| compound | space group | system | theory | remark | result |
|---|---|---|---|---|---|
| MoOI₂(ads) → MoOI(ads) + I(ads) on Si-terminated Mo₅Si₃(110) | - | - | RPBE//rev-vdW-DF2 | the barrier may be too low, as DFT didn't follow the whole path | barrier height from the adsorbed reactant to the transition state 0.72 eV |
| gas-phase oxidative addition of SiH₂Cl₂ to IrCl(CO)₃ to form Ir(SiH₂Cl)Cl₂(CO)₃ | - | - | r²SCAN-D4//ωB97X-D3(BJ) | the same calculation in ωB97M-V missed its lab check on activation energies | activation enthalpy at 298 K relative to the separated reactants on the singlet surface 94.2 kJ mol⁻¹ |
| clean monoclinic HfO₂(001) surface | - | surface Hf atom (bonded to 5 O and H; 0.9 Å below the adsorbate-free surface's top heavy atom) beside reacted trisilylamine (split into H8NSi3 (on Hf and O) and H (on Hf)), coverage 0.95 × 10¹⁴ cm⁻² | r²SCAN+rVV10 | the surface is metastable, as it has a lower form; other products may be lower | d_min(Hf–O) 2.00 Å; Hf-O bond length (max) 2.28 Å; bond length d(Hf-H) 2.04 Å |
| the aqueous cleavage of the Hf-O bond of Hf(OSiH3)2(OH)-OSiH3 (a cluster model of a silicate of Hf) by H3PO4 | - | 3 further explicit waters, etchant at 1 mol/L, a path on which the metal first binds the new group | r²SCAN-D4/SMD//B3LYP-D4 | this method missed its lab check; includes the metal's uptake of water; the metal may hold too few waters; forms with a further bridge, which can be much lower, were left out | ΔG(separated reactants → product complex) at 25 °C -57.6 kJ mol⁻¹ |
| OH-terminated amorphous Al₂O₃ (7.2 OH nm⁻²) | - | N atom (bonded to 2 C and Zr; one of 3 alike) of intact adsorbed Zr(NEtMe)4, coverage 0.45 × 10¹⁴ cm⁻² | HSE06 ΔSCF on r²SCAN+rVV10 geometries | not checked against measurements; one small patch, and a learned potential made the glass; the surface is metastable, as it has a lower form; at best metastable, as a reacted form is lower; a bond of the surface opens | N 1s BE shift (ref. N bonded to 2 C and Zr in TEMAZ gas) 0.29 eV |
| interstitial-type Ga defect near the boundary of non-crystalline Al₂O₃ on non-crystalline InGa₃Zn₂O₈ | - | 6.7 Å into the amorphous InGa3Zn2O8 from interface 1, bonded to 5 O at charge +3, Fermi level at the VBM of amorphous InGa3Zn2O8, against α-Ga | r²SCAN | one site in one model; includes a wider rearrangement of the stack; the defect moves or rebonds away from this site; not converged with the cell's size; not checked against measurements | E^f (q = +3) -5.77 eV |
| OH-terminated α-cristobalite SiO₂(101) with 4.9 single Si-OH groups per nm² | - | band of the skeletal bend at C bonded to three C and Hf (mixed with the skeletal bend at Hf bonded to six C and two O; skeletal bend at CH bonded to two C and Hf; the lower in wavenumber of 2 such; one mode per cell) at the reacting site after the step O-H* + Hf(MeCp)2Me(OMe) → O-Hf(MeCp)Me(OMe)* + MeCpH, simulation cell of 1.6 nm² | r²SCAN+rVV10 | such values missed their lab check in r2SCAN+rVV10; the product may have lower forms | harmonic frequency 336 cm-1; harmonic wavenumber after deuteration (H → D) 294 cm-1 |
| bare monoclinic ZrO2(001) | - | etch step *OH + *OH → *O + H2O(g) (H2O forming from OH and a neighbouring OH; once the site has reacted with 2 HCl), 1.07 nm² cell | HSE06-D3(BJ)//r²SCAN+rVV10 | not checked against measurements; the initial surface may have a lower form; the product is barely a minimum; the surface is metastable, as it has a lower form | reaction energy to the pre-desorption adsorbed state 1.29 eV |
| ordered AlSb₀.₇₅As₀.₂₅ | P4̄3m | F_Sb center, atomically ordered alloy | DD-RSH-CAM | - | minimum F–Al interatomic distance in charge state +2 1.85 Å; F dopant offset from the lattice site at q = +2 1.19 Å; minimum F–Al interatomic distance in charge state 0 1.87 Å; F dopant offset from the lattice site at q = 0 1.40 Å; minimum F–Al interatomic distance in charge state -2 1.74 Å; F dopant offset from the lattice site at q = -2 1.31 Å |
| Al | Fm-3m | H-O pair (interstitial H and interstitial O), 108-site supercell | RPBE on rescaled r²SCAN geometries | not checked against measurements | binding energy of the lowest-energy configuration found (positive = attractive) 0.123 eV |
| gas-phase dissociative ionization e⁻ + CrCp(CO)2(NO) → CrCp(CO)(NO)⁺ + CO + 2 e⁻ | - | - | B2GP-PLYP-D3(BJ)//ωB97X-D3(BJ) | not checked against measurements; the double hybrid and the other functionals disagree; a ground state's spin is unsure | minimum energy thermochemically required for the reaction at 0 K 10.85 eV |
| pristine Ta(110) surface | - | reaction SiCl4 → SiCl3* + Cl* (dissociative adsorption), surface supercell of 1.23 nm² | r²SCAN+rVV10 | - | q_B(reacting Ta, TS) -0.01 e; q_B(reacting Si, TS) 2.72 e; q_B(reacting Cl, TS) -0.85 e |
| initial complex formed between W(CO)₅ and H₂S in the gas phase before the oxidative-addition step that yields WH(SH)(CO)₅ | - | S = 0 | ωB97X-D3(BJ) | - | S − S(separated reactants) at 298 K and 1 bar -132.8 J/(mol K); net charge of the first reactant fragment from Hirshfeld population analysis -0.24 e |
| 4H-SiC(0001) with one OH on every top-layer Si atom | - | ordered monolayer of the aminosilane C16H34F3NSi (O-H* + R-SiMe2(NMe2) → O-SiMe2R* + HNMe2, R = 12,12,12-trifluorododecyl) | BEEF-vdW on rev-vdW-DF2 geometries | not checked against measurements; on the hexagonally stacked one of this polytype's two terraces; a small difference, which magnifies errors; at one density or more, the reference surface relaxed to a lower form | ΔE_rxn per additional molecule for a coverage change from 2.04 to 2.44 nm⁻² (exothermic if negative) 0.6 eV; ΔE_rxn per additional molecule for a coverage change from 2.44 to 3.05 nm⁻² (exothermic if negative) -0.7 eV |
| H₂* dissociation to 2 H* on CO/Ir(111) at a coverage of 7.8 CO/nm² | - | A = 1.03 nm² | rev-vdW-DF2 | this method missed its lab check on clean surfaces' barriers; DFT didn't follow the whole path | barrier height from the adsorbed reactant to the transition state 0.17 eV; activation energy of the reverse reaction from the separately adsorbed products 0.89 eV; TS energy vs. gas-phase reactant 0.12 eV |
| zircon-type hafnium silicate | - | (Hᵢ–Y_Hf) defect complex, charge +1, spin 1/2, about C1 symmetry, nucleus: O with 1 Si at 1.60 Å and 2 Hf at 2.12 to 2.26 Å, 2.63 Å from the atom with the most spin | DD-PBE0 on HSE06 geometries | - | Fermi contact hyperfine coupling a_iso of ¹⁷O -1.50 MHz; A_dip(¹⁷O) (A∥ = A_iso + 2A_dip) -6.14 MHz; net unpaired spin inside the atomic Voronoi polyhedron 0.033 electrons |
| a Si dangling bond (backed by three O) near the interface of SiO2 on Si(001) (model 3) | - | 3.6 Å into the amorphous SiO2 from interface 2, total charge 0, reaction: Si• + H2S → Si-SH + H | LC-ωPBE | one path at one site in one model; not checked against measurements | initial-state energy relative to the isolated neutral dangling bond and gas-phase H₂S 0.14 eV; transition-state energy relative to the isolated neutral dangling bond and gas-phase H₂S 0.40 eV; energy of the final state with respect to the neutral dangling bond plus free H₂S 0.15 eV |
| the reaction Al(dmap)I* → AlI* + dmap* on Al-terminated NiAl(100) | - | dmap: 1-dimethylamino-2-propoxide | optB88-vdW//rev-vdW-DF2 | this method puts whole depositions too far uphill | Δ_rE for separately adsorbed species -0.20 eV |
| ordered Mg₀.₇₅Cd₀.₂₅Te | P4̄3m | Zn_Mg center, ordered alloy, chemical potentials referenced to the elemental phases | rev-vdW-DF2 with HSE06 band edges | not checked against measurements | defect formation enthalpy with the Fermi energy at midgap 0.95 eV; favoured charge state with the Fermi energy at the middle of the band gap 0.00 e |
| wurtzite gallium nitride | P6₃mc | (Be_Ga–Be_Ga) defect complex, charge -1, spin 1/2, about Cs symmetry, nucleus: Be with 4 N at 1.77 to 1.83 Å, part of the defect, 1.77 Å from the atom with the most spin | HSE06 | - | isotropic hyperfine coupling constant for ⁹Be 4.21 MHz; axial hyperfine constant (A∥ − a_iso)/2 of the ⁹Be nucleus -1.12 MHz; ⁹Be quadrupole coupling constant 0.25 MHz; net unpaired spin inside the atomic Voronoi polyhedron -0.006 electrons; l = 0 projected spin population in the atom's PAW sphere -0.003 electrons; p contribution to the site's PAW-sphere spin magnetisation -0.007 electrons |
| individual Au adatom on Ni(111) at +1.5% (tensile) in-plane biaxial strain | - | - | RPBE | not checked against measurements | ΔE_hop, easy direction 0.084 eV |
| a-In-Sn-Zn-O (In:Sn:Zn = 3:1:2) containing an H_i defect | - | Fermi level at the conduction band edge, relative to ½H₂ | r²SCAN | a learned potential made the glass; not checked against measurements; some of its traps are shallow in r2SCAN, and may ionise in a larger cell | site-to-site variation (standard deviation) of ΔH_f for the defect with charge -1 0.22 eV |
| WS₂ (tungsten disulfide) | - | PKA on the S sublattice, 2H, 3-fold W-coordinated PKA, 150 atoms, T = 0 K, r2SCAN+rVV10 lattice constants, PKA direction [-1 0.24 0.76 0.03] at 38° to a bond, impact parameter 0.9 Å on the S atom 3.0 Å ahead, one run, E_PKA = 20.6 eV | r²SCAN molecular dynamics | - | residual S vacancy count 1; residual W vacancy count 0.00; number of displaced atoms remaining (interstitial, off-site or antisite) 2; N_repl (same-species replacements) 0.00; final distance of the primary recoil atom from its original lattice site 4.6 Å |
| wurtzite ZnO doped with Ti (4.17% of cation sites), charge-compensated by cation vacancies (4.17% of cation sites) | - | σ = 0, Zn₄₄Ti₂O₄₈ SQS (one configuration), lowest path found for P reversal of 48 f.u., no constraint on the path | HSE06 on r²SCAN+rVV10 geometries | - | computed bandgap (at the transition state) 2.63 eV |